Task: estimate the HSEsol result for a (010)-oriented CdAuCs₂O surface (P2₁/m, monoclinic) (film 4.9 angstroms in thickness) (remark: doubtful: this k-mesh is coarse for a metal).
Answer: E_vac − E_CBM 1.47 eV

Q: What does LDA give for a (100)-oriented film of TlHF₂ (~9 Å thick, indexed on the ordered crystal's axes)?
A: The E_vac − E_CBM is 3.70 eV.

Task: estimate the PBEsol result for a neutral O vacancy (next to 1 Ni and 2 Pt) in a sheet of Pt3NiO8 (36-atom cell).
Answer: E_vac − E_CBM 6.52 eV

Task: estimate the LDA result for the (010) surface of PbSnSSe (P21/m) (6.3 Å film).
Answer: E_vac − E_CBM 4.14 eV

Q: What does GAM give for a (112̄0)-oriented ordered In₀.₂₅Al₀.₇₅As₀.₇₅Sb₀.₂₅ surface (P3m1, trigonal) (film 10.4 angstroms in thickness)?
A: The E_vac − E_CBM is 3.62 eV.

Task: estimate the HSE06 result for a (101̄0)-oriented VCsI₃ surface (P6₃/mmc, hexagonal) (film 13.8 angstroms in thickness) (remark: not the ground state).
Answer: E_vac − E_CBM 1.67 eV

Q: What does PBEsol give for a (100)-oriented film of AlBiO₃ (~8 Å thick, indexed on the ordered crystal's axes, outermost Bi replaced by Sc)?
A: The E_vac − E_CBM is 3.29 eV.

Task: estimate the PBEsol result for Ce at the Th position (CeTh) in a sheet of Th₂S₂SeH₂ (12.5% Ce-doped) (remark: doubtful).
Answer: E_vac − E_CBM 5.91 eV

Task: estimate the HSE06 result for a (112̄0)-oriented NiRuSrO₆ surface (P312, trigonal) (film 10.0 angstroms in thickness).
Answer: E_vac − E_CBM 5.37 eV

Task: estimate the HISS result for a (010)-oriented ordered Sn₀.₄Ge₀.₆Te surface (Cm, monoclinic) (film 6.4 angstroms in thickness).
Answer: E_vac − E_CBM 4.23 eV

Task: estimate the HSE03 result for a (010)-oriented Ba₂GeO₂Te₂ surface (P2₁/m, monoclinic) (film 15.9 angstroms in thickness).
Answer: E_vac − E_CBM 3.54 eV

Task: estimate the PBEsol result for a (010)-oriented Cd₃LiCsO₄ surface (Cm, monoclinic) (film 3.7 angstroms in thickness).
Answer: E_vac − E_CBM 2.10 eV

Task: estimate the r2SCAN result for a (010)-oriented BiInS₂ surface (C2/m, monoclinic) (film 3.7 angstroms in thickness).
Answer: E_vac − E_CBM 4.67 eV

Q: What does r2SCAN+D3(BJ) give for a (112̄0)-oriented ordered In₀.₄Ga₀.₆As₀.₂Sb₀.₈ surface (R3m, rhombohedral) (film 4.4 angstroms in thickness)?
A: The E_vac − E_CBM is 3.76 eV.

Q: What does HSE06 give for a (100)-oriented NiCs₂H₄ surface (I4/mmm, tetragonal) (film 6.1 angstroms in thickness)?
A: The E_vac − E_CBM is 1.05 eV.

Q: What does r2SCAN+D3(BJ) give for a (001)-oriented AlSiP₃ surface (Pnma, orthorhombic) (film 12.1 angstroms in thickness)?
A: The E_vac − E_CBM is 4.65 eV.

Q: What does r2SCAN give for the (11-20) surface of FrPbCO3F (P-6m2) (10.8 Å film)?
A: The E_vac − E_CBM is 1.66 eV.

Q: What does r2SCAN give for a (010)-oriented HgCd₂SeTe₂ surface (Cmc2₁, orthorhombic) (film 3.9 angstroms in thickness)?
A: The E_vac − E_CBM is 3.76 eV.

Task: estimate the optPBE-vdW result for a (010)-oriented ordered InGaS₀.₅Te₂.₅ surface (Cm, monoclinic) (film 6.2 angstroms in thickness) (remark: doubtful: the cells may differ in a second way, such as a distortion that only some of them made, so their differences needn't come from the stated change).
Answer: E_vac − E_CBM 4.20 eV

Task: estimate the HSE06 result for a (101)-oriented Ag₂BeI₄ surface (I4̄2m, tetragonal) (film 5.6 angstroms in thickness).
Answer: E_vac − E_CBM 2.68 eV

Q: What does vdW-DF-cx give for a (112̄0)-oriented ordered Ga₀.₂Al₀.₈As₀.₂Sb₀.₈ surface (R3m, rhombohedral) (film 8.6 angstroms in thickness)?
A: The E_vac − E_CBM is 4.17 eV.

Q: What does PBEsol+U give for a (100)-oriented eta-UO₃ surface (film 5.2 angstroms in thickness)?
A: The E_vac − E_CBM is 4.81 eV.

Q: What does PBEsol give for a (112̄0)-oriented ordered Cd₀.₂₅Zn₀.₇₅S surface (R3m, rhombohedral) (film 5.8 angstroms in thickness)?
A: The E_vac − E_CBM is 3.74 eV.

Q: What does PBEsol give for a (100)-oriented ordered Ga₀.₄Al₀.₆Sb surface (I4̄m2, tetragonal) (film 4.3 angstroms in thickness)?
A: The E_vac − E_CBM is 4.00 eV.

Task: estimate the PBEsol+D3(BJ) result for the (010) surface of BeZnTe2 (Cm) (8.2 Å film).
Answer: E_vac − E_CBM 2.98 eV

Task: estimate the LDA result for a nanosheet of ordered InTe₀.₁₂₅S₀.₂₅Se₀.₆₂₅ (remark: doubtful).
Answer: E_vac − E_CBM 4.64 eV

Q: What does PBEsol give for a (110)-oriented Hf₃Ba₂O₈ surface (C2/m, monoclinic) (film 11.4 angstroms in thickness)?
A: The E_vac − E_CBM is 1.46 eV.

Q: What does LDA give for a (100)-oriented ordered Cd₀.₆Hg₀.₄S₀.₆Se₀.₄ surface (C2, monoclinic) (film 4.7 angstroms in thickness)?
A: The E_vac − E_CBM is 3.98 eV.

Q: What does HSE06 give for a sheet of Hf2TiS5Se?
A: The E_vac − E_CBM is 5.22 eV.

Task: estimate the PBEsol result for a (100)-oriented Au₂BaP₄ surface (Fddd, orthorhombic) (film 4.9 angstroms in thickness).
Answer: E_vac − E_CBM 3.50 eV

Task: estimate the HSE06+D3 result for a nanosheet of HgTeCl (P1̄, triclinic) (2L).
Answer: E_vac − E_CBM 4.12 eV

Task: estimate the PBEsol result for a (100)-oriented GaCuSr₂O₃S surface (P4/nmm, tetragonal) (film 7.7 angstroms in thickness).
Answer: E_vac − E_CBM 3.28 eV